When SrSc2Te4 (strontium scandium telluride) [Pnma, orthorhombic] is calculated with HSE06 hybrid DFT, the calculated min. direct gap is 1.08 eV.